| compound | space group | functional | result |
|---|---|---|---|
| AlIr2Sc | P4/mmm | r²SCAN | ΔH_f -1.07 eV per atom |
| In5Cu2Y | Immm | r²SCAN | ΔH_f -0.16 eV per atom |
| RhRuMg2As2 | Ibam | r²SCAN | average QTAIM charge of Mg 1.61 e; average QTAIM charge of Ru -0.57 e; average QTAIM charge of Rh -0.76 e; average QTAIM charge of As -0.95 e |
| aluminum orthotantalate (AlTaO4) | I4_1md | r²SCAN | linear pressure coefficient of E_g 1.4 meV/GPa; computed ∂E_g/∂(ln V) -0.34 eV; computed slope of the minimum direct gap vs. ln(V/V_0) -0.34 eV; K 236 GPa |
| RuYB4 | Pbam | r²SCAN | d_NN(B–B) 1.71 Å; NN Ru–B separation 2.25 Å; NN Y–B separation 2.64 Å |
| AuNa3S2 | R-3c | r²SCAN | energy offset between the first and second valence bands 0.07 eV |
| La2Co9Al | Cmmm | r²SCAN | ħω_p 3.32 eV; √⟨v_F²⟩ 2.85 ×10⁵ m/s; interconnect figure of merit ρλ 15.9 ×10⁻¹⁶ Ω m²; ω_p,min 3.26 eV; maximum Drude plasma frequency 3.45 eV; electrical resistivity times electron mean free path (ρ·λ) for transport along the best axis 14.4 ×10⁻¹⁶ Ω m² |
| Pb3SnBr6Cl2 | C2/m | HSE06 | computed bandgap energy 2.78 eV |
| KCa2MnCl8 | P2/m | HSE06 | computed smallest direct band-gap energy E_g,dir 2.15 eV |
| Sr3Lu4O9 | R32 | r²SCAN | average QTAIM charge of Sr 1.59 e; average QTAIM charge of Lu 2.13 e; average QTAIM charge of O -1.48 e |
| AmS | Fm-3m | r²SCAN | N(E_F) including spin-orbit coupling 0.42 per eV per atom |
| CuPd4Fe3 | I4/mmm | r²SCAN | ρλ along the worst axis 11.9 ×10⁻¹⁶ Ω m²; spin polarization P of the electric current 69 % |
| Tl4V3F10 | I4/mmm | r2SCAN+U | conduction-band effective mass 0.80 m_0 |
| Mg2Pd2InGa | Pmc21 | r²SCAN | free-carrier plasma energy without interband screening 5.36 eV; minimum unscreened ħω_p over polarizations 4.43 eV; lowest plasmon excitation energy 11.93 eV; LSPR quality factor −ε′/ε″ (λ = 633 nm) 0.58; absorptance averaged over the solar spectrum in the opaque limit 30 %; VLT (10 nm film) 27 % |
| LiF3 | R-3m | r²SCAN | computed smallest direct band-gap energy E_g,dir 2.75 eV |
| TaRu3Ga2 | P4/mmm | r²SCAN | ρλ along the worst axis 16.8 ×10⁻¹⁶ Ω m² |
| IrAu2Zn5 | I4/mmm | r²SCAN | atomic volume 14.7 Å³ per atom |
| AuSrTeO6 | C2 | r2SCAN shifted to the HSE06 gap | refractive index at 19° from [001] at a wavelength of 589 nm 2.29; RI at 589 nm (vibration direction 14° from b) 2.47; principal refractive index at 589 nm (12° from a) 4.28 |
| Cu3La | Pnma | r²SCAN | interband ε_2 at 0.5 eV 67; interband ε_2 at 0.75 eV 57; interband ε_2 at 1 eV 48; interband ε_2 at 1.25 eV 31; interband ε_2 at 1.5 eV 32; interband ε_2 at 2 eV 20 |
| Y8Ge3Te4S | R-3m | r2SCAN+rVV10 | density of states at the Fermi level 0.27 per eV per atom |
| Ni2Nb3Ta | Fmm2 | r²SCAN | elastic tensor component C11 345 GPa; elastic tensor component C12 145 GPa; elastic tensor component C13 138 GPa; elastic tensor component C22 301 GPa; elastic tensor component C23 192 GPa; elastic tensor component C33 299 GPa |
| Pu2Te4O11Cl2 | P-1 | HSE06 | computed smallest direct band-gap energy E_g,dir 2.96 eV |
| CaBaK2Cl6 | P2_1/c | r2SCAN+rVV10 | conduction-band density-of-states effective mass 0.44 m_0; effective density of states in the conduction band at 300 K 7.3e+18 cm⁻³; energy offset of the second conduction band from the first 0.42 eV; hole mass 5.6 m_0; hole DOS effective mass 7.8 m_0; valence band effective density of states N_v at 300 K 5.5e+20 cm⁻³ |
| Ir2MgSc | P4/mmm | r²SCAN | color coordinate L* 79; a* 0.00; color parameter b* 9; chroma C* 9 |